DFT results

When an Al dangling bond (backed by three N) with added NH2 near the interface of Si3N4 on the polar faces of Al0.25Ga0.75N (in the Al$_{0.25}$Ga$_{0.75}$N layer, 0.7 Å from its metal-polar (0001) boundary with Si$_3$N$_4$ (interface 1)) is calculated with HISS (remark: one site in one model; shallow levels aren't counted; a lower structure may be missing; its depth differs with its charge), the stable charge across the gap of Al0.25Ga0.75N is 0.00 e. We ran TASK on Al_Si near the interface of the SiO$_2$-capped polar faces of Al$_{0.25}$Ga$_{0.75}$N (interface 2 between Al$_{0.25}$Ga$_{0.75}$N (N face, (000$\bar{1}$)) and amorphous SiO$_2$, 1.3 Å into the SiO$_2$, mixed site with 1 N and 3 O neighbours) (remark: one site in one model; shallow levels aren't counted) and found that its stable charge across the gap of Al0.25Ga0.75N is -1 e.